DFT results

| Compound | Symmetry | Theory | Result |
|---|---|---|---|
| Ni3FeMo2 | P63/mmc | DFT (r2SCAN) | electrons per atom (filled shells, Mo 4d) 5.4; band centre from the Fermi level (filled shells, Mo 4d) -2.43 eV; electrons per atom (filled shells, Fe 3d) 6.6; band centre from the Fermi level (filled shells, Fe 3d) -3.50 eV; electrons per atom (filled shells, Ni 3d) 8.7; band centre from the Fermi level (filled shells, Ni 3d) -2.69 eV |
| LiNaGeSe3 | Cmcm | r2SCAN+rVV10 | electrons per atom (filled shells, Ge 4s) 1.3; band centre from the valence band top (filled shells, Ge 4s) -9.93 eV; electrons per atom (filled shells, Ge 4p) 2.3; electrons per atom (filled shells, Se 4p) 4.7; band centre from the valence band top (filled shells, Se 4p) -2.45 eV |
| AgYLa | Cmcm | DFT (r2SCAN) | electrons per atom (filled shells, La 5d) 2.3; band centre from the Fermi level (filled shells, La 5d) -1.34 eV; electrons per atom (filled shells, La 4f) 0.1; band centre from the Fermi level (filled shells, La 4f) -1.13 eV; electrons per atom (filled shells, Y 4d) 2.1; band centre from the Fermi level (filled shells, Y 4d) -0.91 eV |
| La2TiCo16 | R3m | DFT (r2SCAN) | electrons per atom (filled shells, Co 3d) 7.7; band centre from the Fermi level (filled shells, Co 3d) -2.75 eV |
| Al3ZnNi4 | P4/mmm | DFT (r2SCAN) | electrons per atom (filled shells, Ni 3d) 9.0; band centre from the Fermi level (filled shells, Ni 3d) -2.27 eV; electrons per atom (filled shells, Zn 3d) 10; band centre from the Fermi level (filled shells, Zn 3d) -7.52 eV; electrons per atom (filled shells, Al 3p) 2.5; band centre from the Fermi level (filled shells, Al 3p) -4.57 eV |
| PuTl4S4 | C2/m | r2SCAN+rVV10 | electrons per atom (filled shells, S 3p) 4.5; band centre from the valence band top (filled shells, S 3p) -2.24 eV |
| LiNH11B3 | Cc | r2SCAN+rVV10 | electrons per atom (filled shells, B 2p) 2.6; band centre from the valence band top (filled shells, B 2p) -1.92 eV; electrons per atom (filled shells, N 2p) 4.4; band centre from the valence band top (filled shells, N 2p) -3.39 eV; electrons per atom (filled shells, H 1s) 0.8; band centre from the valence band top (filled shells, H 1s) -3.06 eV |
| Be2CoCl6 | C2/c | r2SCAN+U | electrons per atom (filled shells, Co 3d) 7.2; band centre from the valence band top (filled shells, Co 3d) -2.87 eV; electrons per atom (filled shells, Cl 3p) 5.4; band centre from the valence band top (filled shells, Cl 3p) -1.96 eV |